Calculated properties

formula, space group, system, functional, remark, result, measured
PrLiO2, P2_1/c, "Li vacancy defect, in the growth regime where the defect forms most readily", r2SCAN with HSE06 band edges, further charges may be stable, formation energy with Fermi level in mid gap -0.17 eV, -
rhombohedral BiI3, R-3, interstitial Li, r2SCAN+rVV10 with HSE06 band edges, further charges may be stable, transition level above valence band (+1/0) 2.46 eV; transition level below conduction band (+1/0) 0.62 eV, -
GeAs2Te4, R-3m, -, r2SCAN+rVV10, -, energy above hull 22 meV/atom; cohesive energy 2.89 eV/atom; density 6.32 g/cm³; formation energy with spin-orbit coupling 0.002 eV/atom, "density = 6.26 g/cm³ (trigonal, X-ray density)"
ZnBaP2O7, P-1, "F substitutional on O, Wyckoff position 2i (0.3, 0.65, 0.43)", DFT-HSE06, -, transition level above valence band (+1/-1) 4.53 eV; transition level below conduction band (+1/-1) 1.98 eV, -
DyRbO2, R-3m, N substitutional on O, r2SCAN with HSE06 band edges, 4f levels left out, transition level above valence band (0/-1) 2.43 eV; transition level below conduction band (0/-1) 2.65 eV, -
Zn7MgSe8, F-43m, Cr substitutional on Mg, r2SCAN with HSE06 band edges, -, emission width at 300 K (electron capture at charge +1) 0.29 eV, -
Zn2SrAs2, P-3m1, Zn-on-Sr antisite, r2SCAN with HSE06 band edges, further charges may be stable, zero phonon line (hole capture at charge -2) 0.99 eV; relaxation energy (hole capture at charge -2) 0.19 eV; mean phonon energy (hole capture at charge -2) 16 meV; lower bound on the Huang Rhys factor (hole capture at charge -2) 11.8; classical barrier to nonradiative capture (hole capture at charge -2) 0.86 eV; emission peak if radiative (hole capture at charge -2) 0.80 eV, -
La3Au3Sb4, I-43d, "(211) surface, ending in Sb over La, from the bulk band edges", r2SCAN+rVV10, -, electron affinity 3.5 eV, -